Computed values

formula	symmetry	case	functional	density of states N(E) averaged over approximately EF ± 0.4 eV [states/eV per atom]
gamma-TiAl	#123	lanthanum on the titanium site (La_Ti), 1 in every 16 substituted	GGA-PBEsol	0.902
lithium calcium zirconium arsenide Li2CaZrAs4	#99	neutral zirconium vacancy (V_Zr), 32 atoms/cell	DFT-LDA	0.446